Calculated properties

Calculations on the reaction O-Hf(C5H5)(NMe2)2* + H2O → O-Hf(C5H5)(NMe2)(OH)* + HNMe2 (co-reactant's ligand exchange; following O-H* + HfCp(NMe2)3 → O-Hf(C5H5)(NMe2)2* + HNMe2; the grafted Hf is bonded to two O of the surface) on monoclinic ZrO$_{2}$(-111) with a bridging hydroxyl coverage of 4.5 OH/nm² (slab model with a 1.33 nm² lateral cell) with rev-vdW-DF2//r2SCAN+rVV10 (remark: r2SCAN+rVV10 missed its lab check on barriers; a higher saddle may lie on the way; the barrier may be largely the molecule's release from another site; the path ends above the lowest product, and the step's own rise may be far lower) yield an effective energy barrier including the desorption step (largest climb from any state to any later state) of 0.86 eV. With RPBE//rev-vdW-DF2, we obtain for the reaction H2O2* → OOH* + H* on Rh(111) precovered with 11.9 O per nm² (1.01 nm² cell) a forward activation barrier from the adsorbed reactant of 1.23 eV and a transition-state energy referenced to the vapour-phase reactant of 1.18 eV. With LC-ωPBE-D3(BJ)/SMD//B3LYP-D4, we obtain for Ta-O bond breaking by H$_{3}$PO$_{4}$(aq) in Ta$_{2}$O$_{5}$ modeled as a TaO(OH)$_{2}$-OTaO(OH)$_{2}$ cluster (6 additional explicit water molecules, 1 M etchant, pathway in which the metal first binds the incoming group) (remark: this method missed its lab check; the metal has fewer neighbors than in many solids, so may react far more easily than its film; the metal may hold too few waters; ωB97M-V's barriers on metals are below measured ones; forms with a further bridge, which can be much lower, were left out) a largest free energy barrier at 25 °C measured from the reactants or any preceding minimum of 72.0 kJ mol⁻¹ and a common logarithm of the transition-state theory (TST) rate per bond per second in 1 molar etchant at 25 °C of 0.2. With r2SCAN+rVV10, we obtain for the ligand transfer F* + In(CH3)3 → CH3* + InF(CH3)2, which hands CH3 to a top Al atom (originally bonded to 5 F) on 5-coordinate surface site on α-AlF$_{3}$(01-12) (periodic surface cell, 1.92 nm² in area) a zero-point correction to the activation barrier from the adsorbed state of -0.03 eV, a zero-point contribution to the energy of the transition state above the separated reactants of 0.02 eV, a ΔZPE_ads (before reaction) of 0.05 eV and a difference in zero-point vibrational energy between the separated products and the separated reactants of -0.01 eV. Calculations on a C atom (bonded to 3 H and N; one of 10 alike) of intact adsorbed Ta(NMe2)5 on bare GaAs(110) (coverage 0.74 per nm²) with HSE06 ΔSCF on r2SCAN+rVV10 geometries (remark: not checked against measurements) yield a core-level C 1s binding-energy shift relative to C bonded to 3 H and N in gaseous Ta(NMe2)5 of -0.34 eV. With RPBE//rev-vdW-DF2, we obtain for SiH$_{4}$* → SiH$_{3}$* + H* on Cl-precovered, Si-terminated Mo$_{3}$Si(110) (8.9 Cl/nm²) (slab area 1.35 × 10⁻¹⁴ cm² per cell) (remark: not checked against measurements; the layer rearranges into a higher form than its reference, and a lower one may exist) a reaction energy E$_{rxn}$, non-interacting separate adsorbates of 1.43 eV. Calculations on the gas-phase protolysis Si(CH3)3(N(CH3)2) + CH3SH → Si(CH3)2(N(CH3)2)(SCH3) + CH4 with ωB97M-V//ωB97X-D3(BJ) yield a Δ$_{r}$H(298 K) of -71.6 kJ mol⁻¹, a reaction Gibbs energy Δ$_{r}$G at 100 °C and 1 bar of -61.4 kJ mol⁻¹, a reaction Gibbs energy Δ$_{r}$G at 200 °C and 1 bar of -58.1 kJ mol⁻¹, a reaction Gibbs energy Δ$_{r}$G at 300 °C and 1 bar of -54.7 kJ mol⁻¹ and a reaction Gibbs energy Δ$_{r}$G at 400 °C and 1 bar of -51.1 kJ mol⁻¹. With DD-PBE0 on r2SCAN geometries, we obtain for an added Co atom in a-ZrSiO$_{4}$ (mean over the most stable site of each cell) (remark: not checked against measurements; a learned potential made the glass; an electronic state is unsure; this method may prefer other sites; charge or spin leaves the guest in some cells) a (0/−1) CTL above the VBM of 5.81 eV.